{"compound": "Ta50Si20N30 (amorphous)", "system": "nonmagnetic calculation", "method": "r²SCAN", "remark": "not checked against measurements; a learned potential made the glass; rough, from one cell", "bulk modulus [GPa]": 220}
{"compound": "Zn lattice-matched in-plane to an Cu(100) substrate", "system": "1 ML", "method": "r2SCAN+rVV10", "electron work function [eV]": 4.53, "nearest-neighbor distance from the first layer to substrate Cu [Å]": 2.59, "Bader atomic charge averaged over the first layer [e]": 0.06, "size of the outermost atomic layer's Hirshfeld spin moment, per atom [μ_B]": 0.00}
{"compound": "the reaction CH* → C* + H* on Ni-terminated δ-Ni2Si(100) (axes b < a < c)", "method": "RPBE//rev-vdW-DF2", "Ea from the adsorbed reactant [eV]": 1.18}
{"compound": "pair of neutral Pd and Sn atoms in vacuum", "system": "lowest-energy electronic solution found, vs. two non-interacting atoms", "method": "scalar-relativistic r2SCAN", "remark": "not checked against measurements", "interaction energy at a separation of 0.35 Å [eV]": 8813.3, "interaction energy at a separation of 0.4 Å [eV]": 6076.7, "interaction energy at a separation of 0.45 Å [eV]": 4387.8, "interaction energy at a separation of 0.5 Å [eV]": 3266.1, "interaction energy at a separation of 0.6 Å [eV]": 1862.4, "interaction energy at a separation of 0.7 Å [eV]": 1065.8}
{"compound": "CoCp(CO)2 adsorbed on Ru(0001), with a quarter layer of O in hcp hollows (2×2)", "system": "coverage 0.99 per nm², intact", "method": "r2SCAN+rVV10", "distortion energy of the surface on adsorption [eV]": 0.59, "adsorbate distortion energy [eV]": 2.71, "adsorbate-slab interaction energy, excluding deformation energies [eV]": -6.72, "dispersion component of the adsorption energy from the nonlocal correlation functional [eV]": -0.96}
{"compound": "gaseous MnH(CO)2", "system": "name: dicarbonylhydridomanganese", "method": "PBE0-D3(BJ)//ωB97X-D3(BJ)", "remark": "not checked against measurements; a ground state's spin is unsure", "VIE [eV]": 7.34, "ionization energy (adiabatic) [eV]": 6.89, "VEA [eV]": 1.07, "electron affinity E(optimized neutral) − E(optimized anion) [eV]": 1.44}
{"compound": "[Fe(H2O)6]^3+ + C2H3N <=> [Fe(C2H3N)(H2O)5]^3+ + H2O (aqueous)", "system": "ligand, in any protonation state: acetonitrile", "method": "PBE0-D3(BJ)/SMD//B3LYP-D4 with no outer waters", "remark": "the same calculation in ωB97M-V/SMD missed its lab check; the method's mean absolute error on like measurements is 8.8 log units", "base-10 logarithm of the binding constant K at 25 °C": -0.8}
{"compound": "gas-phase reaction Ni(acac)2 → Ni(CH3C(O)CHCO)(acac) + CH3", "system": "acac: acetylacetonate", "method": "rev-vdW-DF2//PBE0-D3(BJ)", "remark": "not checked against measurements; a ground state's spin is unsure", "heat of reaction, ΔH, at 298 K [kJ mol⁻¹]": 301.1}
{"compound": "amorphous gallium zinc oxide (1:2 Ga:Zn) with one O replaced by N", "system": "on a threefold O site with Ga (1.86, 1.87 Å) and Zn (2.00 Å) neighbors in the defect-free host, Fermi energy at the conduction band edge, with respect to ½N2 and ½O2", "method": "HISS", "remark": "a learned potential made the glass; not checked against measurements, and a related check on crystals missed; one site in one model", "energy required to form the defect in charge state +1 [eV]": 6.26, "energy required to form the defect in charge state -1 [eV]": 3.02}
{"compound": "a free-standing (112) film of 6 cation layers cut from anatase (I41/amd) TiO2", "system": "with 3 H2O taken up on each face per 29 Å² cell", "method": "HSE06 on r2SCAN+rVV10 geometries", "remark": "this method missed its lab check; some molecules are loosely bound and turn easily; sensitive to the arrangement of H; the k-mesh can miss a band edge", "E_vac − E_VBM(bulk) averaged over both surfaces [eV]": 7.83}
{"compound": "wurtzite Al0.75Sc0.25N with As on 4.17% of the anion sites", "system": "stress-free, one quasi-random Al36Sc12N46As2 cell, single domain", "method": "PBEsol", "remark": "the same calculation in r2SCAN+rVV10 missed its lab check", "piezoelectric tensor component d33 [pm/V]": 13.5, "piezoelectric tensor component d31 [pm/V]": -5.1, "piezoelectric tensor component d15 [pm/V]": -3.0, "clamped-film piezoelectric coefficient d33,f along c [pm/V]": 8.65}
{"compound": "rutile tin dioxide", "space_group": "P4_2/mnm", "system": "N_O", "method": "r²SCAN", "remark": "this charge state isn't settled", "Bader charge of the N atom in charge state +1 [e]": -1.09}
{"compound": "N dangling bond (back-bonded to two Si atoms) with added F near the Si3N4/Si(001) interface", "system": "a-Si3N4 side of interface 2, d = 0.6 Å", "method": "HISS", "remark": "one site in one model; the site was built around H, so may be tight; a lower structure may be missing; not checked against measurements", "binding energy Eb with respect to a free F atom (EF at the Si VBM, Eb > 0 if bound) [eV]": 1.03, "dissociation energy to release a free F atom with the Fermi level at midgap of Si (positive if bound) [eV]": 0.33, "Eb vs. free F atom (EF = EC of Si, positive if bound) [eV]": -0.37}
{"compound": "3C-SiC", "space_group": "F-43m", "system": "N on C's site next to a vacancy of Si, 3C polytype, charge 0, spin 3/2, about C3v symmetry", "method": "r2SCAN on HSE06 geometries", "remark": "such values missed their lab check; a state with opposed spins is lower; not HSE06's ground state; not corrected for spin contamination", "spin-spin contribution to the zero-field splitting D [MHz]": 1380, "unsigned ZFS E value (electron spin dipolar term only) [MHz]": 0.00}
{"compound": "P21/c monoclinic phase of ZrO2 with Y dopants at 18.8% of cation sites and charge-neutralizing O vacancies at 4.69% of sites", "system": "fully relaxed, single Zr26Y6O61 SQS", "method": "HSE06", "remark": "not checked against measurements", "calculated bandgap (counting any defect levels) [eV]": 5.20}
{"compound": "slab of Ge(110) whose top-layer atoms are each capped with one H", "system": "etch step (*Ge)(*GeH)2GeH + HBr(g) → (*Ge)(*GeH)GeHBr + *GeH2 (HBr breaking the Ge-Ge chain bond), simulation cell of 1.36 nm²", "method": "RPBE//r2SCAN+rVV10", "remark": "r2SCAN+rVV10 missed its lab check on barriers", "E(TS) − E(adsorbed reactants) [eV]": 1.72, "energy of the transition state with respect to the infinitely separated reactants [eV]": 1.76, "Ea,rev [eV]": 0.91, "largest energy rise from any state to a later one on the reaction profile (overall barrier) [eV]": 1.76}
{"compound": "amorphous InGaZnO4 (a-InGaZnO4)", "system": "O atom (bonded to 1 In, 1 Ga and 2 Zn at 1.91 to 2.19 Å), no defects, quench #3", "method": "LAK on r2SCAN geometries", "remark": "such values missed their lab check; a learned potential made the glass", "¹⁷O quadrupole coupling C_Q (eQV_zz/h) [MHz]": 2.50}
{"compound": "the gas-phase reaction Sn(tBu)4 → Sn(tBu)3 + tBu", "method": "PBE0-D3(BJ)", "d(Sn-C) to the leaving ligand in the reactant [Å]": 2.216, "total WMBO to the leaving ligand": 0.81, "reciprocal of the compliance constant of the bond that breaks [N/m]": 166, "net Bader charge on the leaving group in the reactant [e]": -0.36, "De (frozen fragment geometries) [kJ mol⁻¹]": 280}
{"compound": "adsorbate-free W(110)", "system": "Cl atom (in Cl3W; bonded to W, and to 2 W of the surface) of reacted WCl5 (split into Cl3W (on W) and 2 × Cl (on W)), coverage = 0.88/nm2", "method": "r2SCAN ΔSCF on r2SCAN+rVV10 geometries", "remark": "not checked against measurements; other products may be lower", "Cl 2p3/2 core-level shift (CLS) from Cl bound to H in gas-phase HCl after conversion to the vacuum scale by adding the adsorbate-free surface's work function [eV]": -2.96, "Cl 2p3/2 CLS in the initial-state approximation, relative to Cl bonded to H in gas-phase HCl, after addition of the adsorbate-free slab's work function [eV]": 1.54, "electronic relaxation part of the work-function-corrected chlorine 2p3/2 XPS shift vs. Cl attached to H in HCl vapour (Φ of the adsorbate-free surface added) [eV]": -4.50}
{"compound": "bare Cu(111)", "system": "HfCl4 adsorbed on a full inhibitor layer of 1,2,4-triazole (bound by triazole → C2H2N3* + ½ H2; 5.4 per nm²), 1.48 nm² cell", "method": "r2SCAN+rVV10", "remark": "not checked against measurements", "adsorption energy of the intact molecule, negative when bound [eV]": -1.67}
{"compound": "F interstitial at the Σ3 (111)[1-10] symmetric tilt grain boundary in CsCl-type NiAl", "system": "0.57 nm² per solute atom", "method": "RPBE", "remark": "not checked against measurements", "Rice-Wang strengthening energy per solute atom (positive = strengthening, negative = embrittling), solute in its most stable site on either fracture surface [eV]": -3.24}
{"compound": "loss of one H atom from a ligand of adsorbed Mo(acac)2 yielding Mo(CH3C(O)CC(CH3)O)(acac)* and H* on Mo(110)", "system": "acac: acetylacetonate", "method": "rev-vdW-DF2", "remark": "this method missed its lab check", "Ea from the adsorbed reactant [eV]": 1.20}
{"compound": "OH-terminated wz-CoO(0001), 5.7 bridge-bonded OH per nm², a model for cobalt's native oxide", "system": "bis(cyclopentadienyl)dimethylhafnium adsorbed, A = 1.40 nm² per cell", "method": "rev-vdW-DF2//r2SCAN+rVV10", "remark": "not checked against measurements; this method nearly closes the oxide's gap", "adsorption energy of the intact molecule, negative when bound [eV]": -0.63}
{"compound": "amorphous gallium zinc oxide with an atomic Ga:Zn ratio of 1:1", "system": "Ga atom (bonded to 4 O; 2.63 Å from the defect) at interstitial H (charge +1; as a hydroxyl; nearest metals Ga at 2.3 Å, Zn at 2.3 Å, Ga at 2.4 Å, Ga at 2.6 Å and Zn at 2.8 Å)", "method": "r²SCAN", "remark": "such values missed their lab check; a learned potential made the glass", "⁷¹Ga quadrupole coupling C_Q (eQV_zz/h) [MHz]": -16.6, "quadrupolar asymmetry": 0.18}
{"compound": "HN(CH3)2 adsorbate on Mo3Si(110), Si-terminated", "method": "r2SCAN+rVV10//rev-vdW-DF2", "remark": "the same calculation in rev-vdW-DF2 missed its lab check on binding energies", "harmonic free energy of adsorption at 10 Pa and 200 °C [eV]": 0.04, "harmonic free energy of adsorption at 10 Pa and 300 °C [eV]": 0.30, "harmonic free energy of adsorption at 10 Pa and 400 °C [eV]": 0.56}
{"compound": "amorphous SiO2 surface with Si-CH3 species at an areal density of 4.1 nm⁻²", "system": "Cl atom (bonded to Ta; Cl-Ta 2.25 Å) of intact adsorbed TaCl5, coverage = 0.69/nm2", "method": "r2SCAN ΔSCF on r2SCAN+rVV10 geometries", "remark": "its lab check passed, but had no case like this; one small patch, and a learned potential made the glass", "Cl 2p3/2 binding energy (referenced to the vacuum level of the adsorbate-free surface, calibrated to one measured line) [eV]": 204.89}
{"compound": "amorphous In-Ga-Zn-O (In:Ga:Zn = 2:1:2)", "system": "mean spectrum of 8 random O atoms, pristine, quenched model 1, 1 eV broadening, energies calibrated against the measured ZnO peak", "method": "r2SCAN with half a core hole", "remark": "not checked against measurements; a learned potential made the glass", "O K-edge σ_abs at peak 1 of 2 [Mb]": 0.94, "O K-edge absorption cross section at the 2nd of 2 peaks [Mb]": 1.00}
{"compound": "surface reaction SiHOCH3_ads → CH3O_ads + SiH_ads on NbSi2(10-12), Si termination", "method": "rev-vdW-DF2", "remark": "not checked against measurements; the surface itself rearranges", "reaction energy E_rxn, non-interacting separate adsorbates [eV]": -0.46}
{"compound": "the reaction CH3CH2CH2C* → CH3CH2CHC* + H* on Ni(111)", "method": "RPBE//rev-vdW-DF2", "Ea from the adsorbed reactant [eV]": 0.95}
{"compound": "cubic aluminum (Al)", "space_group": "Fm-3m", "system": "Ni replacing Al at the coherent twin interface with (111) twin plane", "method": "RPBE on rescaled r2SCAN geometries (VASP)", "remark": "not checked against measurements", "E_seg at the site nearest the fault plane, negative for binding [eV]": 0.033, "E_seg at the most stable site near the fault, negative for binding [eV]": -0.020}
{"compound": "Si–N bond scission by N(CH3)4⁺/OH⁻ in water for the Si(NH2)3-NH2 cluster model of silicon nitride", "system": "with 3 extra water molecules treated explicitly, 1 mol L⁻¹ preassembled etchant, via an associative pathway", "method": "r2SCAN-D4/SMD//B3LYP-D4", "remark": "this method missed its lab check; ωB97M-V's Si-N barriers are far below those from measured etch rates", "ΔG‡ at 25 °C (maximum rise in G from the reactants or any prior minimum) [kJ mol⁻¹]": 64.3, "base-10 logarithm of the per-bond Eyring rate in s⁻¹ at 25 °C and a pre-associated etchant concentration of 1 mol L⁻¹": 1.5}
{"compound": "amorphous WO3 slab with a surface OH density of 4.1 per nm², modeling the native oxide on tungsten", "system": "reaction O-H* + Ru(PhEt)(Et-chd) → O-Ru(PhEt)(Et-chd·H)* (Ru(PhEt)(Et-chd) = (1-ethyl-1,4-cyclohexadiene)(ethylbenzene)ruthenium), A = 1.46 nm² per cell", "method": "rev-vdW-DF2//r2SCAN+rVV10", "remark": "not checked against measurements; one patch of a glass that a learned potential made", "final-state energy with products adsorbed, relative to reactants at infinite separation [eV]": -1.37}